Computed values

When Ta on the Al site (Ta_Al) in α-Al2O3 (neutral, 2 unpaired electrons, 1e20 defects/cm³, 300 K, relaxation-time approximation) is calculated with HSE06 (partly with r2SCAN force constants) + T-matrix and Boltzmann transport (remark: the same calculation in r2SCAN missed its lab check; leaves out scattering by the defect's spin or reorientation; may not be converged in the phonon mesh; the force constants are rough), the frequency at which the cumulative κ_L reaches 50% of its total is 5.4 THz and the phonon mean free path (MFP) at which cumulative κ reaches 50% of the total is 25 nm. We ran RPBE on rescaled rev-vdW-DF2 geometries on Ru_Si in TiSi(210) (Si/Ti-terminated, site depth 5.0 Å) (axes b < c < a) (remark: the same calculation in rev-vdW-DF2 missed its lab check on pure metals) and found that its energy to replace one silicon atom with ruthenium using the elemental solids as reservoirs is 1.42 eV. When wurtzite GaN co-doped with Be (12.5% of cation sites) and Ge (12.5% of cation sites) (stress-free, one quasi-random Ga36Be6Ge6N48 cell) is calculated with LDA (remark: not checked against measurements), the k_t^2 is 1.2 %. We ran HSE06 on an H interstitial near the SiO2/GaN(1-100) interface (2.9 Å into the amorphous SiO2 from interface 2, bonded to 1 O at charge +1, bonded to 2 Ga at charge -1) (remark: one site in one model; its depth differs with its charge) and found that its total spin magnetic moment (q = +1) is 0.00 μ_B, its nearest-neighbor distance of the H atom, to O, charge state +1 is 1.027 Å and its IAO partial charge on H (charge state +1) is 0.39 e.